Calculated properties

Formula & Space group & Theory & Remark & Energy of formation [eV per atom] \\
\hline
Cu2PbO2 & C2/c & revPBE & doubtful: it includes the strain energy of another functional's geometry & -0.61 \\
orthorhombic VAsCl & Amm2 & PBE+D3(BJ) & - & -0.49 \\
Heusler Ni₂CuSn & - & PBEsol & - & -0.16 \\
tetragonal AlSi₂TaO₈ & I-4m2 & PBEsol & doubtful: it includes the strain energy of another functional's geometry & -2.84 \\
trigonal zirconium tungsten molybdenum nitride (ZrW₂MoN₄) & P3m1 & PET-OMAD-S (machine-learned potential) & - & -0.72 \\
orthorhombic hafnium vanadium carbide (HfVC) & Pnma & PBE & - & -0.45 \\
monoclinic hafnium titanium nitride (HfTi₆N₇) & C2/m & revPBE & doubtful: it includes the strain energy of another functional's geometry & -1.76 \\
tetragonal ZrSi₂N₄ & I-42d & PBEsol & doubtful: it includes the strain energy of another functional's geometry & -1.22 \\